First-principles data

At the HSE06 hybrid DFT level, PbBiO₂At in I4mm, No. 107 shows a calculated energy band gap of 1.85 eV.
According to r2SCAN meta-GGA, CsLiAc2O4 in Cmcm has a number of electrons in occupied 5p states per Cs atom of 5.9, a centroid of the occupied Cs 5p PDOS (E_VBM = 0) of -7.76 eV, a number of electrons in occupied 6d states per Ac atom of 1.2, a centroid of the occupied Ac 6d PDOS (E_VBM = 0) of -1.65 eV, a number of electrons in occupied 5f states per Ac atom of 0.5 and a centroid of the occupied Ac 5f PDOS (E_VBM = 0) of -1.16 eV.
At the r²SCAN+rVV10 shifted to the HSE06 gap level, Tl₂YInBr₆ in R3, No. 146 shows a zero-frequency electronic refractive index of 2.06, a high-frequency dielectric constant of 4.25, a RI at 589 nm of 2.15, a birefringence in the long-wavelength limit of 0.063, a Δn at 589 nm of 0.066 and an Abbe value of 15.
At the HSE06 hybrid DFT level, Fe₂In₂O₇ in Fd3̄m, No. 227 shows a calculated energy band gap of 0.00 eV.
According to r²SCAN+rVV10, C₆H₈MnN₂O₄S in Cmcm, No. 63 has an average on-site plus induced spin moment μs per Mn of 5 Bohr magnetons.
According to r2SCAN meta-GGA, TlCeO(PO₄) in C2/c, No. 15 has a number of electrons in occupied 6s states per Tl atom of 1.9, a centroid of the occupied Tl 6s PDOS (E_VBM = 0) of -2.40 eV, a number of electrons in occupied 6p states per Tl atom of 0.5, a centroid of the occupied Tl 6p PDOS (E_VBM = 0) of -2.77 eV, a number of electrons in occupied 5d states per Ce atom of 1.4 and a centroid of the occupied Ce 5d PDOS (E_VBM = 0) of -3.51 eV.
According to r2SCAN meta-GGA, LaRhAl₅ in P4/mmm, No. 123 has an average partial charge on lanthanum by Bader partitioning of 0.95 e, an average partial charge on rhodium by Bader partitioning of -4.18 e and an average partial charge on aluminum by Bader partitioning of 0.65 e.
At the r²SCAN+rVV10 level, Ba₂NpSe₂S₂ in I4/mmm, No. 139 shows a conduction-band effective mass of 2.80 m0.